## Co3NP (Cmcm)
MACE-MPA-0 (machine-learned potential) results
K_0: 122 GPa

## CoRu3WTi3 (P4mm)
MACE-MPA-0 (machine-learned potential) results
K_0: 237 GPa

## SnNiPt3Cu3 (Amm2)
SevenNet-l3i5 (machine-learned potential) results
K_0: 170 GPa

## SrSiOSe2 (P212121)
r²SCAN results
K_0: 27 GPa

## IrFeHf2 (P4/mmm)
PBEsol results
K_0: 202 GPa

## VMgN2 (P63/mmc)
PET-OMat-S (machine-learned potential) results
K_0: 217 GPa

## CaCuBi (P63mc)
PET-OMat-S (machine-learned potential) results
K_0: 47 GPa

## Ag3In2 (P-3m1)
r²SCAN results
K_0: 75 GPa